Calculated properties

DFT-r2SCAN run on C at the Σ5 (210)[001] symmetric tilt grain boundary in fcc Ag, one solute atom per 0.75 nm² (remark: not checked against measurements) finished: FS segregation energy with the solute in its most stable site on either fracture surface, interstitial site in bulk Ag as zero (negative = bound) = -0.34 eV